Simulation summary

Q: What does DFT-PBEsol give for a (110) film of CoGa (about 12 Å thick, with Hf for the outermost Ga)?
A: The work function φ is 4.22 eV.

Task: estimate the DFT (LDA) result for the (11-20) facet of InAgAu (space group R3m) (4.7-Å-thick slab).
Answer: work function φ 4.68 eV

Task: estimate the DFT-PBEsol result for a slab cut parallel to the (110) plane of FeV (approx. thickness 10 Å, Al instead of the outermost V).
Answer: work function φ 4.79 eV

Task: estimate the DFT-PBE result for the (110) facet of HgCo2Ti (space group Fm-3m) (6.4-Å-thick slab).
Answer: work function φ 4.54 eV